DFT results

With r2SCAN meta-GGA, we obtain for the (111) coherent twin boundary in zinc monoselenide in #216 (rotation-type twin, free-carrier density 2×10²⁰ h⁺/cm³) (remark: not checked against measurements) a planar fault energy of 9.3 mJ/m².
Calculations on the (111) coherent twin boundary in titanium monoaluminide in #123 (in-plane biaxial strain of −2% (negative = compressive)) with r2SCAN meta-GGA (remark: not checked against measurements; a lower, probably false magnetic state was set aside) yield a planar fault energy of 98.4 mJ/m².
With r2SCAN meta-GGA, we obtain for the (0001) double Shockley stacking fault (6,2) in carborundum in #186 (4H crystal, layers counted towards the silicon face in Zhdanov notation, mobile electrons at 2×10²⁰ e⁻/cm³) (remark: not checked against measurements) a planar fault energy of -70.4 mJ/m².
Calculations on the (111) intrinsic stacking fault in a random fcc Al₀.₉₁₇Si₀.₀₈₃ alloy (neglecting segregation) with RPBE on r2SCAN geometries (remark: the same calculation in r2SCAN missed its lab check) yield a specific fault energy of 94.2 mJ/m².
With r2SCAN meta-GGA, we obtain for the (111) intrinsic stacking fault in copper in #225 (ε∥ = +2% (biaxial, in-plane, tension positive)) (remark: not checked against measurements) a planar fault energy of 56.2 mJ/m².
Calculations on the (10-10) inversion domain boundary with the IDB* structure in indium monoarsenide in #186 with LDA on r2SCAN geometries (remark: not checked against measurements) yield a planar fault energy of 158 mJ/m².
With LDA on r2SCAN geometries, we obtain for the I1 stacking fault on (0001) in ZnO in P63mc (with 10×10²⁰ free electrons per cm³) (remark: not checked against measurements) a planar fault energy of 21.5 mJ/m².
With HSE06 on r2SCAN geometries, we obtain for the prismatic stacking fault on (11-20) in AlN in P63mc (with a shift of 1/2[1-101]) (remark: not checked against measurements) a planar fault energy of 1100 mJ/m².
With LDA on r2SCAN geometries, we obtain for the three-layer twin on (111) in cadmium(II) telluride in #216 (for the two interfaces together) (remark: not checked against measurements) a planar fault energy of 14.2 mJ/m².
Calculations on the (111) intrinsic stacking fault in indium monophosphide in #216 (hole concentration 2×10²⁰ cm⁻³) with HSE06 on r2SCAN geometries (remark: not checked against measurements) yield a planar fault energy of 17.0 mJ/m².
With LDA on r2SCAN geometries, we obtain for the coherent twin boundary on (111) in C in Fd-3m (under 3% tensile strain along the plane's normal, counting the work against that constant stress) (remark: not checked against measurements) a planar fault energy of 19.5 mJ/m².
With LDA on r2SCAN geometries, we obtain for the anti-phase boundary on the (110) plane in boron nitride in #216 (after a lateral shift from the ideal structure) (remark: not checked against measurements) a planar fault energy of 5983 mJ/m².